According to harmonic transition-state theory on r2SCAN+rVV10//rev-vdW-DF2, the reaction BH3* → BH2* + H* on Mo(110) precovered with 4.5 N(CH3)2 per nm² (1.12 nm² cell) (remark: the same calculation in rev-vdW-DF2 missed its lab check on clean surfaces' barriers; the layer rearranges into a higher form than its reference, and a lower one may exist; any barrier to entering the layer is left out) has a decadic logarithm of the reactive sticking coefficient at 300 °C in the absence of blocking by the layer of 0.0. At the harmonic transition-state theory on rev-vdW-DF2 level, the reaction Rh(EtCp)(chd)* → Rh(cyclo[CH2CHCHCHCHCH])(EtCp)* + H* on Rh(111) precovered with 1.3 (EtCp) per nm² (1.57 nm² cell, chd: 1,3-cyclohexadiene) (remark: this method missed its lab check on clean surfaces' barriers; any barrier to entering the layer is left out; may be too fast, as any rise to the separated fragments isn't counted) shows a decadic logarithm of the reactive sticking coefficient at 300 °C in the absence of blocking by the layer of -0.3. According to harmonic transition-state theory on RPBE//rev-vdW-DF2, the reaction Ir(MeCp)(cod)* → Ir(cyclo[CCH2CH2CHCHCH2CH2CH])(MeCp)* + H* on Ir(211) precovered with 1.1 (MeCp) per nm² (1.82 nm² cell, cod: 1,5-cyclooctadiene) (remark: may be too fast, as any rise to the separated fragments isn't counted) has a decadic logarithm of the reactive sticking coefficient at 300 °C in the absence of blocking by the layer of -7.9. According to harmonic transition-state theory on rev-vdW-DF2, Ru(CO)5* dissociation into Ru(CO)4* and CO* on H-precovered Ru(0001) (10.1 H/nm²) (A = 1.59 nm²) (remark: this method missed its lab check on clean surfaces' barriers; the search may have missed a lower arrangement of the layer; may be too fast, as any rise to the separated fragments isn't counted) has a decadic logarithm of the reactive sticking coefficient at 300 °C in the absence of blocking by the layer of 0.0.